Crystal & Space group & Theory & Remark & Excess enthalpy over a mechanical mixture of Cmmm Ba₂SrTi₃O₉ and Cmmm Ba₂SrHf₃O₉ [meV atom⁻¹] \\
\hline
Ba2 Hf1 O9 Sr1 Ti2 & Cmmm, No. 65 & MACE-MPA-0 (machine-learned potential) & doubtful: the cell and its end members may not have kept one structure & 9.200 \\
Ba2SrHf2TiO9 & Cmmm & PBEsol & doubtful: the cell and its end members may not have kept one structure & 5.345 \\